reaction SiH4* → SiH3* + H* on Si-terminated CoSi2(111) precovered with 2.7 Me-amd per nm², 1.49 nm² cell, Me-amd: N,N'-dimethylacetamidinate; harmonic transition-state theory on RPBE//rev-vdW-DF2 (remark: the layer rearranges into a lower form than its reference; the layer has a lower arrangement that the search missed; counts from the reactant's rearranged layer; the reactant is unbound in this method, so this means little); log10 kf(200 °C) in s⁻¹ 0.2; log10 kf(300 °C) in s⁻¹ 2.2; log10 kf(400 °C) in s⁻¹ 3.6
conversion of adsorbed Al(C2H5)2 and adsorbed Ti(CH3)Cl3 into adsorbed Al(C2H5)2Cl and adsorbed Ti(CH3)Cl2 on Al-terminated Al3Ti(110); harmonic transition-state theory on rev-vdW-DF2 (remark: this method missed its lab check on barriers; further bonds break past the saddle); log10(kf/s⁻¹) at 200 °C, per site at unit coverages 6.8; log10(kf/s⁻¹) at 300 °C, per site at unit coverages 7.8; log10(kf/s⁻¹) at 400 °C, per site at unit coverages 8.5; log10 of the reverse rate constant in s⁻¹ at 300 °C, per site at unit coverages 10.6
Al(CH3)F* → Al(CH3)* + F* step on Al-terminated D0₂₃-ZrAl3(110); harmonic transition-state theory on optB88-vdW//rev-vdW-DF2 (remark: the same calculation in rev-vdW-DF2 missed its lab check on barriers); log10 kf(200 °C) in s⁻¹ 8.3; log10 kf(300 °C) in s⁻¹ 9.2; log10 kf(400 °C) in s⁻¹ 9.8; log10 of the reverse rate constant in s⁻¹ at 300 °C, per site at unit coverages 10.9
the reaction SiF3CH3* → SiF2CH3* + F* on Mo/Si-terminated tetragonal MoSi2(110); harmonic transition-state theory on optB88-vdW//rev-vdW-DF2 (remark: the same calculation in rev-vdW-DF2 missed its lab check on barriers; DFT didn't follow the whole path); log10 kf(200 °C) in s⁻¹ 5.4; log10 kf(300 °C) in s⁻¹ 6.6; log10 kf(400 °C) in s⁻¹ 7.5; log10 of the reverse rate constant in s⁻¹ at 300 °C, per site at unit coverages 6.1; log10 of the probability of reaction per surface impingement from the gas at 300 °C -5.2